DD-RSH-CAM predicts that a substitutional Fe impurity at the Bi site (Fe_Bi) in rhombohedral bismuth selenide [R-3m, rhombohedral] (remark: spin-orbit coupling matters here, and is left out; less sure for a partly filled d or f shell; this method missed its lab check) has an acceptor ionization energy (0/-) of 0.17 eV and a (0/-) acceptor level below the conduction band of 0.57 eV. ωB97M-V/SMD//B3LYP-D4 gives H3PO4-mediated Zn–Te bond scission in the ZnTe model cluster Zn(OH)(H2O)2-TeH in water (3 further explicit waters, etchant at 1 mol/L, a path on which the metal first binds the new group) (remark: this method missed its lab check; the change with temperature is unreliable; the metal has fewer neighbors than in many solids, so may react far more easily than its film; the metal may hold too few waters; ωB97M-V's barriers on metals are below measured ones) an effective activation Gibbs energy at 80 °C (maximum rise above the lowest preceding minimum, reactants included) of 45.4 kJ/mol, a lg(k/s⁻¹) per bond from Eyring theory at 80 °C and c(etchant) = 1 mol/L of 6.2, an effective activation Gibbs energy at 160 °C (maximum rise above the lowest preceding minimum, reactants included) of 46.2 kJ/mol and a lg(k/s⁻¹) per bond from Eyring theory at 160 °C and c(etchant) = 1 mol/L of 7.4. rev-vdW-DF2 predicts that subsurface interstitial C under the Si/Ti-terminated C54-TiSi2(131) surface (axes a < b < c, 1.4 C atoms/nm², most stable site 2.15 to 4.3 Å deep) has a largest atomic displacement in the host lattice of 0.27 Å and a host deformation energy of 1.00 eV. rev-vdW-DF2 gives the band of the rock of CH3 bonded to C (mixed with the N-C stretch of CH2 bonded to C and N; C-C stretch of CH3 bonded to C; the lower in wavenumber of 2 such; one mode per cell) at the reacting site before the step O-H* + (O)2Hf(NEtMe)2* → (O)3Hf(NEtMe)* + HNEtMe (earlier: Hf(NEtMe)4 binds at O-H and loses NEtMe as HNEtMe, then the grafted group loses NEtMe as HNEtMe to another O-H) on amorphous SiO2 surface model (OH coverage = 4.1 nm⁻²) (1.5 nm² cell) (remark: such values missed their lab check in r2SCAN+rVV10; one small patch, and a learned potential made the glass) a harmonic normal-mode frequency of 864 cm-1. HSE06 gives an As vacancy near the pseudomorphic In0.5Al0.5As/In0.5Ga0.5As(001) interface (9.5 Å into the In0.5Ga0.5As from interface 2, at a site bonded to 2 Ga + 2 In) (remark: one site in one model; one charge is only metastable; this method missed its lab check) a defect transition level (+3/+1) above EV of In0.5Ga0.5As of -0.28 eV, a thermodynamic transition level (+3/+1), energy below the conduction band edge of In0.5Ga0.5As of 0.80 eV, a defect transition level (+3/+1) above EV of In0.5Al0.5As of -0.06 eV, a thermodynamic transition level (+3/+1), energy below the conduction band edge of In0.5Al0.5As of 1.39 eV, a defect transition level (+2/+1) above EV of In0.5Ga0.5As of -0.57 eV and a thermodynamic transition level (+2/+1), energy below the conduction band edge of In0.5Ga0.5As of 1.09 eV. PBEsol predicts that a 6-atom Zn cluster on TiN(111), with a full layer of O in the places of the next N (lowest form found, unreacted with the surface) (remark: the same calculation in r2SCAN+rVV10 missed its lab check; a larger cell may hold a lower, longer shape; an idealized termination) has an energy gain per atom on clustering of isolated adatoms (positive if clustering is favourable) of 0.81 eV, a dissociation energy for loss of one atom as an isolated adatom of 0.98 eV, a formation energy per atom with respect to bulk metal of 0.71 eV, an average energy per atom needed to remove all atoms of the cluster from the surface to vacuum as free atoms of 0.87 eV, a fragmentation energy into adsorbed clusters of 4 and 2 atoms of 0.57 eV and a fragmentation energy into adsorbed clusters of 3 and 3 atoms of 0.33 eV. r2SCAN+rVV10 gives a ferroelectric Pca2_1 HfO2(111) film sandwiched between Ru(0001) electrodes under short-circuit conditions (10 cation planes thick, hcp Ru strained to fit the film, abrupt single-domain model, polarization counted from cubic fluorite, planes counted from the interface that the polarization points away from) (remark: not checked against measurements) an average cation Bader charge in cation layer 1 of 2.57 e, an average cation Bader charge in cation layer 2 of 2.66 e, an average cation Bader charge in cation layer 3 of 2.66 e, an average cation Bader charge in cation layer 4 of 2.66 e, an average cation Bader charge in cation layer 5 of 2.66 e and an average cation Bader charge in cation layer 6 of 2.66 e. HSE06 on r2SCAN geometries predicts that an O atom (bonded to 2 In and 2 Zn; 3.18 Å from the defect) at two interstitial H from a split H2 (charge 0; as one H on metal and a hydroxyl; the metals nearest to either H are Zn at 1.6 Å, Zn at 2.3 Å, Zn at 2.4 Å, Zn at 2.4 Å and Zn at 2.6 Å) in non-crystalline In-Zn oxide of metal composition In:Zn = 1:3 (remark: such values missed their lab check; a learned potential made the glass) has a ¹⁷O QCC (C_Q) of -2.31 MHz. PBEsol on r2SCAN geometries gives N-vacancy-assisted migration of N-site Rh in AlTiN2 [I41/amd, tetragonal] (an ordered alloy) (remark: not checked against measurements; activation energies built on it missed their lab check) a 3D migration barrier of 3.54 eV and a peak energy of the highest impurity–vacancy exchange step, measured from the most strongly bound impurity–vacancy pair of 0.85 eV. r2SCAN with half a core hole predicts that an O atom (neighbours Zn at 1.92 Å (which has 4 O), Zn at 2.03 Å (4 O), In at 2.05 Å (4 O)) in In-Ga-Zn oxide (amorphous, 1:3:2 metal atomic ratio) (defect-free, quenched sample 7, 1 eV broadening, energy scale calibrated to ZnO's measured peak) (remark: not checked against measurements; a learned potential made the glass) has an O K-edge σ_abs at peak 1 of 3 of 0.99 Mb, an O K-edge XAS peak cross-section (peak 2 of 3) of 1.21 Mb and an O K-edge absorption cross section at the 3rd of 3 peaks of 0.42 Mb. r2SCAN+rVV10//rev-vdW-DF2 predicts that CHOH* on CH3-precovered Ru(0001), 5.9 CH3 nm⁻² (1.02 nm² cell) (remark: the same calculation in rev-vdW-DF2 missed its lab check on clean surfaces; an adsorbed state may be short-lived) has a reaction energy to form it from the gases CH4, H2O and H2 of 1.53 eV and a change in adsorption energy relative to the clean surface (positive = weaker binding) of 0.33 eV. r2SCAN-D4/SMD//B3LYP-D4 gives F⁻-induced Ti–O bond scission in the TiO2 model cluster Ti(OH)3-OTi(OH)3 in water (6 further explicit waters, etchant at 1 mol/L, a path on which the metal first binds the new group) (remark: this method missed its lab check; includes the metal's uptake of water; the metal may hold too few waters; forms with a further bridge, which can be much lower, were left out) a complexation free energy at 25 °C (reactant complex minus separated reactants) of -7.1 kJ/mol, a G_rel of the 1st TS (forming Ti–F bond, 25 °C, zero at separated reactants) of -6.0 kJ/mol, a G(intermediate) − G(separated reactants) at 25 °C (bond intact, new non-aqua ligand on the metal) of -35.7 kJ/mol, a ΔG(isolated reactants → transition state 2) for cleavage of the Ti–O bond at 25 °C of 8.1 kJ/mol and a Gibbs free energy change from the separated reactants to the product complex at 25 °C of -5.7 kJ/mol. r2SCAN-D4/SMD//B3LYP-D4 predicts that the aqueous cleavage of the Si-O bond of Si(OH)2-O in the ring Si(OH)2O(SiH2O) (a cluster model of strained SiO2) by two HF (3 further explicit waters, etchant at 1 mol/L, its parts already together, an alternative to the lowest path found, associative path) (remark: this method missed its lab check) has an effective activation Gibbs energy at 25 °C (maximum rise above the lowest preceding minimum, reactants included) of 31.8 kJ/mol. PBE0-D3(BJ)//ωB97X-D3(BJ) gives the gas-phase dissociative electron attachment e⁻ + Hf(vinyl)(NMe2)3 → Hf(NMe2)3⁻ + C2H3 (remark: not checked against measurements) an Eth (thermochemical, 0 K) of 3.66 eV. DD-r2SCAN predicts that In on Zn's site next to a vacancy of O in wurtzite ZnO [P63mc] (net spin 1 μB at charge +2 and 0 μB at charge +1) (remark: one charge is never the lowest (negative U); the pair isn't bound at some charges; such values missed their lab check) has a luminescence band width at 0 K for capture of an electron by the defect with charge +2 of 0.37 eV. PBEsol at r2SCAN's lattice predicts that O on P's site next to O on P's site in zinc-blende InP [F-43m] (charge +2, C2v symmetry, local vibrational mode: the 2nd highest of 6, shared by the defect's O and O) (remark: the structure may be metastable in r2SCAN) has a harmonic mode frequency ω (64-site supercell, Brillouin zone sampled at one point) of 383 cm-1.